{"formula": "Mg2Au4Al3", "sg": "Cmce, #64", "xc": "DFT (r2SCAN)", "product of resistivity and electron mean free path along the least favourable axis [×10⁻¹⁶ Ω m²]": 18.3}
{"formula": "MgAg2Ga4", "sg": "Imm2, #44", "xc": "DFT (r2SCAN)", "mass density [g cm⁻³]": 6.60}
{"formula": "ThCr2Si2-type SrCo2Si2", "sg": "I4/mmm", "xc": "DFT (r2SCAN)", "R(450 nm) [%]": 40, "R(550 nm) [%]": 45, "R(633 nm) [%]": 43, "R(650 nm) [%]": 43}
{"formula": "RbCrMo2O8", "sg": "P-3m1, #164", "xc": "r²SCAN+U", "net magnetization [μ_B/atom]": 0.00}
{"formula": "C12H28Br12Cu6N4Pb", "sg": "R-3, #148", "xc": "r²SCAN+rVV10", "average N Bader charge [e]": -1.07, "average H Bader charge [e]": 0.15, "average Pb Bader charge [e]": 1.19, "average Cu Bader charge [e]": 0.50, "average C Bader charge [e]": 0.25, "average Br Bader charge [e]": -0.61}
{"formula": "Rh8GeSb2", "sg": "Immm", "xc": "DFT (r2SCAN)", "volume per atom [Å^3/atom]": 15.6}
{"formula": "GdYO2", "sg": "R-3m", "xc": "DFT (r2SCAN)", "interband ε_2 at 3 eV": 2.8, "interband ε_2 at 5 eV": 2.2}
{"formula": "Hf2Pt3Zn", "sg": "P4mm, #99", "xc": "DFT (r2SCAN)", "E_f [eV atom⁻¹]": -1.05}
{"formula": "Nb2O5", "sg": "P1, #1", "xc": "DFT (r2SCAN)", "E(VB) − E(VB−1) [eV]": 0.01}
{"formula": "PtV2Te6", "sg": "C2/m, #12", "xc": "r²SCAN+rVV10", "Te 5p orbital occupancy per atom": 4.2, "band center ε_5p − E_F of occupied Te states [eV]": -3.26}
{"formula": "ScPt2In", "sg": "Fm-3m, #225", "xc": "DFT (r2SCAN)", "400–700 nm absorption cross section per volume of a sphere in water in the small-particle limit [μm²/μm³]": 28, "700–1350 nm absorption cross section per volume of a sphere in water in the small-particle limit [μm²/μm³]": 2.9}
{"formula": "DyRh2Si2", "sg": "I4/mmm, #139", "xc": "DFT (r2SCAN)", "bulk elastic modulus [GPa]": 168}
{"formula": "La2Pt4GeSb3", "sg": "P-4m2", "xc": "DFT (r2SCAN)", "⟨V_Bader⟩(La) [Å³]": 22.5, "⟨V_Bader⟩(Pt) [Å³]": 23.8, "⟨V_Bader⟩(Ge) [Å³]": 17.4, "⟨V_Bader⟩(Sb) [Å³]": 21.0}
{"formula": "Nb2WCo9", "sg": "P4/mmm, #123", "xc": "DFT (r2SCAN)", "net magnetization [μ_B/atom]": 0.37}
{"formula": "CaRh4P3", "sg": "P4/mmm, #123", "xc": "DFT (r2SCAN)", "Rh 4d orbital occupancy per atom": 8.3, "band center ε_4d − E_F of occupied Rh states [eV]": -3.52, "P 3p orbital occupancy per atom": 3.5, "band center ε_3p − E_F of occupied P states [eV]": -5.63}
{"formula": "Ag(C6H4N2)2(NO3)", "sg": "C2, #5", "xc": "r²SCAN+rVV10", "electron mass 23° off the ab-plane normal [m_0]": 1.9, "m_e* at 15° from [10−1] [m_0]": 2.3, "electron m* (∥ b) [m_0]": 14}
{"formula": "Sr3Ge5", "sg": "Fdd2, #43", "xc": "DFT (r2SCAN)", "Sr 4d PDOS at E_F (states/eV/Sr atom)": 0.16, "Ge 4s PDOS at E_F (states/eV/Ge atom)": 0.009, "Ge 4p PDOS at E_F (states/eV/Ge atom)": 0.19}
{"formula": "SrVGe3", "sg": "P63/mmc, #194", "xc": "DFT (r2SCAN)", "remark": "With all its spins parallel, the crystal lies 6.0 meV per spin above this order in r2SCAN, which is far less than in the model. So its spins don't follow the model, and none of these values can be relied on", "paramagnetic Curie temperature θ_p [K]": -270}
{"formula": "La3Cu3Au", "sg": "Imm2", "xc": "DFT (r2SCAN)", "remark": "metallic, and in good metals electrons carry most of the heat", "B/G ratio": 4.14, "speed of sound (longitudinal) [km/s]": 3.08, "shear-wave speed c_s [km/s]": 1.32, "average speed of sound [km/s]": 1.49, "Θ_D [K]": 153, "minimum lattice contribution to the thermal conductivity [W/m·K]": 0.38}
{"formula": "low-BaSi2O5", "xc": "GW (G₀W₀@r²SCAN)", "calculated electronic band gap [eV]": 8.00}
{"formula": "GdFeO4", "sg": "I41/amd, #141", "xc": "r²SCAN+U", "effective density of states in the valence band at 300 K [per cm³]": 2.3e+19, "spacing between the uppermost valence band and the next one of like spin [eV]": 0.57, "separation of the valence-band edges of the two spin channels [eV]": 1.14}
{"formula": "Ti4Mn2Ge5", "sg": "Ibam, #72", "xc": "DFT (r2SCAN)", "volume per atom [Å^3/atom]": 15.1}
{"formula": "TiTaB", "sg": "Cmcm", "xc": "DFT (r2SCAN)", "size of the spin moment per titanium atom with spin-orbit interaction included [μB]": 0.56, "total m_s (with SOC) [μB per formula unit]": 0.88}
{"formula": "Ni5Ir2Zn", "sg": "Fmm2, #42", "xc": "DFT (r2SCAN)", "elastic constant C44 [GPa]": 48.8, "elastic constant C55 [GPa]": 107, "elastic constant C66 [GPa]": 73.5}